First-principles data

1. Ba2SrNb3O9 (space group Cmmm): vdW-DF-C09 D(E) averaged from about 0.4 eV below to about 0.4 eV above EF 0.243 states/eV per atom
2. Ta3Ti3WIr5 (space group Cmm2), at 2.5 GPa: hybrid DFT (HSE06) D(E) averaged from about 0.4 eV below to about 0.4 eV above EF 0.407 states/eV per atom
3. CaFe4Sb12 skutterudite: WC (remark: doubtful: the average over energy may be far from the value at the Fermi level itself, and can even change the other way) D(E) averaged from about 0.4 eV below to about 0.4 eV above EF 0.701 states/eV per atom
4. Mn3Si4 (space group I4/mmm), spins alternating (110) planes: DFT (r2SCAN) D(E) averaged from about 0.4 eV below to about 0.4 eV above EF 0.454 states/eV per atom
5. Cd7In3O2 (space group Cmmm): DFT (r2SCAN) D(E) averaged from about 0.4 eV below to about 0.4 eV above EF 0.271 states/eV per atom
6. VAu2 (space group Cmcm), -3% uniaxial strain along [100]: BEEF-vdW D(E) averaged from about 0.4 eV below to about 0.4 eV above EF 0.866 states/eV per atom, maximum spin magnetic moment on a single atom 1.922 Bohr magnetons
7. ZrNbSe3Te (space group Pm), -1.5% biaxial strain in the (001) plane: r2SCAN+rVV10 D(E) averaged from about 0.4 eV below to about 0.4 eV above EF 0.468 states/eV per atom, elastic strain energy 4.852 meV atom⁻¹, average in-plane normal stress (+ tensile, − compressive) -2.193 GPa
8. MnRhCoAl (space group P42/mmc): DFT (LDA) D(E) averaged from about 0.4 eV below to about 0.4 eV above EF 0.517 states/eV per atom, electron spin polarization in an energy window around EF 57.76 %, maximum spin magnetic moment on a single atom 2.917 Bohr magnetons, energy relative to the F-43m ordering 16.83 meV atom⁻¹
9. Au5NiAs (space group P4/mmm): BEEF-vdW D(E) averaged from about 0.4 eV below to about 0.4 eV above EF 0.782 states/eV per atom
10. Cu3Co4Ni5 (space group Pmm2), at 5 GPa: DFT-PBEsol D(E) averaged from about 0.4 eV below to about 0.4 eV above EF 1.294 states/eV per atom, electron spin polarization in an energy window around EF -62.31 %, maximum spin magnetic moment on a single atom 1.663 Bohr magnetons
11. Sc4NiIn3 (space group P4/mmm), spins alternating (100) planes: SOGGA11 D(E) averaged from about 0.4 eV below to about 0.4 eV above EF 0.820 states/eV per atom, maximum spin magnetic moment on a single atom 0.000 Bohr magnetons, total energy relative to the FM-initialised calculation 24.61 meV per Ni atom
12. Hf3Zr2VN6 (space group P3m1): HLE17 D(E) averaged from about 0.4 eV below to about 0.4 eV above EF 0.484 states/eV per atom
13. Sn5Zn2Se3Te4 (space group Imm2): DFT-PBEsol D(E) averaged from about 0.4 eV below to about 0.4 eV above EF 0.238 states/eV per atom
14. TiAl2 (space group I41/amd), +1.5% biaxial strain in the (001) plane, other dimensions held: DFT (LDA) D(E) averaged from about 0.4 eV below to about 0.4 eV above EF 0.478 states/eV per atom
15. ordered Mg0.5Cd0.5B2 (space group Fmmm): r2SCAN-L D(E) averaged from about 0.4 eV below to about 0.4 eV above EF 0.223 states/eV per atom
16. Co3Au3Sn2 (space group Pm), +1% uniaxial strain along [010]: hybrid DFT (HSE06) D(E) averaged from about 0.4 eV below to about 0.4 eV above EF 0.276 states/eV per atom, maximum spin magnetic moment on a single atom 1.896 Bohr magnetons